DFT results

- Si(100) 2×1 with both atoms of every dimer bearing one Cl, etch step H(g) → H (on its neighbour Si), with the surface's Si-Si parted (the first reaction of H• near the Si-Si back bond of (*Si)2(*SiCl)SiCl), 1.18 nm² cell: transition-state theory on RPBE//r2SCAN+rVV10 (remark: r2SCAN+rVV10 missed its lab check on barriers; a lower path may exist; another bond may react more easily; semilocal DFT tends to lower or remove radicals' barriers; the saddle may be that of another motion) log10 of the rate of crossing the barrier in s⁻¹ (from the gas at 1 Torr, per free site, 25 °C) 1.6, log10 of the rate of crossing the barrier in s⁻¹ (from the gas at 1 Torr, per free site, 250 °C) 3.2, log10 of the rate of crossing the barrier in s⁻¹ (from the gas at 1 Torr, per free site, 600 °C) 4.1
- α-cristobalite SiO2(101) with 4.9 single silanols per nm², reaction O-GaMe2* + NH2 → O-GaMe(CH2)* + NH3 (hydrogen abstraction by a radical; following O-H* + GaMe3 → O-GaMe2* + CH4; the grafted Ga is bonded to one O and one OH of the surface), 1.63 nm² cell: transition-state theory on RPBE//r2SCAN+rVV10 (remark: not checked against measurements; a lower path may exist; depends by tenths of an eV on whether the radical is hydrogen-bonded; depends on whether the radical takes a hydrogen bond) log10 of the rate of crossing the barrier in s⁻¹ (from the gas at 1 Torr, per free site, 100 °C) -0.9, log10 of the rate of crossing the barrier in s⁻¹ (from the gas at 1 Torr, per free site, 200 °C) -0.1, log10 of the rate of crossing the barrier in s⁻¹ (from the gas at 1 Torr, per free site, 300 °C) 0.4, log10 of the rate of crossing the barrier in s⁻¹ (from the gas at 1 Torr, per free site, 400 °C) 0.8, log10 of the rate constant of crossing the barrier in s⁻¹ (from the adsorbed state, 100 °C) 6.5, log10 of the rate constant of crossing the barrier in s⁻¹ (from the adsorbed state, 200 °C) 7.7